Simulation summary

## α-cristobalite SiO2(101) with 4.9 single silanols per nm², band of the symmetric C-H stretch of CH3 bonded to N (4 modes per cell) at the reacting site after the step Hf-O-H* + SiH(NMe2)3 → Hf-O-SiH(NMe2)2* + HNMe2 (earlier: HfCl4 binds at O-H and loses Cl as HCl, then H2O replaces the grafted group's Cl with OH, releasing HCl (three times)), 1.6 nm² cell
r2SCAN+rVV10 results
remark: not checked against measurements; the product may have lower forms
IR intensity per cell from the dynamic dipole normal to the surface: 90 km/mol